First-principles data

crystal & symmetry & case & functional & mean in-plane tensile surface stress [N/m] \\
\hline
orthorhombic CuCo2Y2 & Immm & (001) facet, terminated by Y over Co2Cu & r²SCAN & 2.2 \\
CsAl(NH2)4 & P4/n & (001) surface, ending in 4 H over Cs & r2SCAN+rVV10 & 0.1 \\
SrS & Pm-3m & (111) surface, ending in half a plane of Sr over S & r²SCAN & 0.6 \\
Ag2HgSnTe2Se2 & C2 & (100) surface, ending in half a plane of Ag over Te & r2SCAN+rVV10 & 0.4 \\
trigonal Ga2SrBaSi2 & P-3m1 & (10-10) facet, terminated by Ga (out of GaSi) over Si (out of GaSi) and BaSr & r²SCAN & 1.1 \\
orthorhombic AlZr3N & Cmcm & (130) facet, terminated by Al over 3 Zr & r²SCAN & 1.9 \\
Ba6Os2ON6 & R-3 & (01-12) surface, ending in half a plane of O over 2 Ba & r²SCAN & -0.9 \\
Al2Ti5C3 MAX phase & - & (10-11) facet, terminated by half a plane of Ti over Al, Ti and Ti & r²SCAN & 2.0 \\
orthorhombic MoN & Pnma & (101) facet, terminated by N over 2 Mo & r²SCAN & 2.4 \\
orthorhombic ZnPd3Sr3 & Cmcm & (001) facet, terminated by half a plane of Zn over Pd & r²SCAN & 0.5 \\
orthorhombic RuLa5Te2 & Pbam & (100) facet, terminated by La over La and Te & r2SCAN+rVV10 & 0.8 \\
orthorhombic BaVO5SeF & Pbca & (010) facet, terminated by F over Ba & r²SCAN & -0.2 \\
GdCuAs2 & P4/nmm & (001) surface, ending in half a plane of As over Gd & r²SCAN & -0.2 \\
orthorhombic In2SiF6 & Fmmm & (010) facet, terminated by 2 F over In2SiF2 & r2SCAN+rVV10 & 0.1 \\
HIO3 & P212121 & (001) surface, ending in O over I & r2SCAN+rVV10 & 0.6 \\
orthorhombic Sn3In3Mg2 & Pmmm & (001) facet, terminated by half a plane of Sn over MgIn & r²SCAN & 1.4 \\